the aqueous cleavage of the Si-Si bond of Si(SiH3)F2-SiH3 (a cluster model of silicon) by NH3, 3 further explicit waters, etchant at 1 mol/L, associative path / ωB97M-V/C-PCM//B3LYP-D4 (remark: this method missed its lab check) / Gibbs energy barrier at 25 °C (largest rise from the reactants or any minimum reached first, even off the path) 110.0 kJ/mol / log10 of the Eyring rate per bond in s⁻¹ (25 °C, 1 mol/L of etchant) -6.5
breaking of the Si-N bond by OH⁻(aq) in SiN_x modeled as the cluster SiF3-N(SiH3)2, 3 additional explicit H₂O, etchant at 1 mol L⁻¹, associative reaction path / ωB97M-V/C-PCM//B3LYP-D4 (remark: this method missed its lab check; ωB97M-V's Si-N barriers are far below those from measured etch rates) / Gibbs energy barrier at 25 °C (largest rise from the reactants or any minimum reached first) 84.9 kJ/mol / log10 of the Eyring rate per bond in s⁻¹ (25 °C, 1 mol/L of etchant) -2.1
aqueous-phase oxidation of SiH2(GeH3)-GeH3 (a cluster representing SiGe) at the Si-Ge bond by the ClO⁻ ion, 3 additional explicit water molecules, 1 M etchant, single-step oxidation, alternative to the lowest pathway found / LC-ωPBE-D3(BJ)/SMD//B3LYP-D4 (remark: this method missed its lab check; ωB97M-V's barriers for Ge and SiGe are far above those from measured etch rates) / Gibbs energy barrier at 25 °C (largest rise from the reactants or any minimum reached first) 89.1 kJ/mol
the aqueous cleavage of the Si-N bond of Si(OH)3-NHSi(OH)3 (a cluster model of silicon nitride) by water, 3 further explicit waters, in pure water, associative path / r2SCAN-D4/SMD//B3LYP-D4 (remark: this method missed its lab check; ωB97M-V's Si-N barriers are far below those from measured etch rates) / Gibbs energy barrier at 25 °C (largest rise from the reactants or any minimum reached first) 55.4 kJ/mol / log10 of the Eyring rate per bond in s⁻¹ (25 °C, in pure water) 3.1
aqueous-phase scission of the silicon–oxygen bond in SiF3-OSi(OSiH3)3 (a molecular model for SiO2) by HF, 3 additional explicit H₂O, etchant at 1 mol L⁻¹, associative reaction path / LC-ωPBE-D3(BJ)/SMD//B3LYP-D4 (remark: this method missed its lab check) / Gibbs energy barrier at 25 °C (largest rise from the reactants or any minimum reached first) 34.4 kJ/mol / log10 of the Eyring rate per bond in s⁻¹ (25 °C, 1 mol/L of etchant) 6.8
Ge–Si bond cleavage in Ge(SiH3)(OH)2-SiH3 (a cluster model of SiGe) by F⁻ in aqueous solution, 3 additional explicit H₂O, etchant at 1 mol L⁻¹, associative reaction path / ωB97M-V/C-PCM//B3LYP-D4 (remark: this method missed its lab check; ωB97M-V's barriers for Ge and SiGe are far above those from measured etch rates) / Gibbs energy barrier at 25 °C (largest rise from the reactants or any minimum reached first) 113.2 kJ/mol / log10 of the Eyring rate per bond in s⁻¹ (25 °C, 1 mol/L of etchant) -7.0
water-induced Si–Si backbond rupture in an aqueous medium at a Si(100) site modeled as SiHF-Si on an edge of a Si10 cage with H termination, in neat water with 3 additional explicit waters, associative route / ωB97M-V/SMD//B3LYP-D4 (remark: this method missed its lab check) / Gibbs energy barrier at 25 °C (largest rise from the reactants or any minimum reached first) 72.9 kJ/mol / log10 of the Eyring rate per bond in s⁻¹ (25 °C, in pure water) 0.0
aqueous cleavage of the Si-F bond of Si(OH)3-F by water (helped by NH4⁺), 3 added explicit waters, c(etchant) = 1 mol/L, associative path instead of the lowest path located / r2SCAN-D4/SMD//B3LYP-D4 (remark: this method missed its lab check) / Gibbs energy barrier at 25 °C (largest rise from the reactants or any minimum reached first) 70.8 kJ/mol